Calculated properties

| Compound | System | Functional | Remark | ¹¹⁵In nuclear quadrupole coupling constant (C_Q) [MHz] |
|---|---|---|---|---|
| amorphous indium gallium zinc oxide with an atomic ratio of In:Ga:Zn = 3:1:1 | In atom (bonded to 5 O; 2.92 Å from the defect) at an O vacancy holding two H (charge +2; as one H on metal and a hydroxyl; the missing O was bonded to 1 In and 3 Zn; nearest metals In at 2.0 Å, Zn at 2.1 Å, Zn at 2.3 Å, Zn at 2.8 Å and Zn at 3.1 Å) | HSE06 on r2SCAN geometries | such values missed their lab check, which had only other elements; a learned potential made the glass | 246 |